DFT results

According to hybrid DFT (HSE06), ScPd6Si2 (P-62m) has a calculated E_g of 0.00 eV.

According to DFT-PBEsol, Rb2KAg3Sb2 (R-3m) has a calculated E_g of 1.24 eV.

According to vdW-DF-cx, Mg2PbZnTe4 (Cm) (remark: doubtful: this method may have relaxed the cell to another structure than the given one) has a formation energy of -0.53 eV per atom.

According to HSE06+D3, SbNO2F6 (Cmmm) (at 2 GPa) has an energy at which optical absorption first reaches 10 per micrometre of 6.834 eV, an optical reflectance for 589 nm light of 3.694 %, a refractive index at 589 nm of 1.476, a 589 nm extinction coefficient of 0.000, a refractive index at 193 nm of 1.675 and a 193 nm extinction coefficient of 0.056.

At the SevenNet-l3i5 (machine-learned potential) level, NiGe₄ (P3₁21, no. 152) shows an elastic stiffness constant C44 of 21.95 GPa, a Poisson's ratio (Hill) of 0.395, a polycrystalline P-wave velocity of 4.027 km s⁻¹, a shear sound speed (polycrystalline) of 1.678 km s⁻¹ and an elastic Debye temperature θ_D of 219.8 K.

At the mBEEF level, ordered Al₀.₄Ga₀.₆P₀.₈As₀.₂ (R3m, no. 160) shows a calculated E_g of 2.02 eV.

At the hybrid DFT (HSE06) level, In2Ga3N5 (Cm) shows a volume of 12.9 Å^3/atom.

At the BEEF-vdW level, SnLa₃Mg₂ (Cmmm, no. 65) (-1.2% uniaxial strain parallel to [010]) shows a DOS within ~0.2 eV of E_F of 1.032 states/eV per atom, an energy relative to the unstrained structure of 0.526 meV per atom and a uniaxial stress (tension positive) of -0.423 GPa.

According to DFT (r2SCAN), Ag2In4BiSbSe4 (C222) has a volume of 30.9 Å^3/atom.

At the DFT-PBEsol level, InRuHfSc (P4mm, no. 99) shows a lowest optical-branch frequency at the BZ center (negative for an imaginary mode) of 101.0 cm^-1.

According to DFT-PBEsol, W5Ni (Cmmm) has a lowest optical-branch frequency at the BZ center (negative for an imaginary mode) of 66.16 cm^-1.

According to HLE17, thortveitite (scandium disilicate) (at 10 GPa) has a calculated minimum direct band gap of 5.020 eV.